DFT results

Formula, Space group, Theory, Result
Zr6AlSn2, P-62m, DFT (r2SCAN), Bader partial charge averaged over Zr sites 0.93 e; Bader partial charge averaged over Al sites -1.86 e; Bader partial charge averaged over Sn sites -1.85 e
CuMgScTe3, P2_1/m, hybrid DFT (HSE06), calculated Eg^dir 1.04 eV; calculated Eg^SOC 0.79 eV; calculated SOC-corrected minimum direct gap 0.90 eV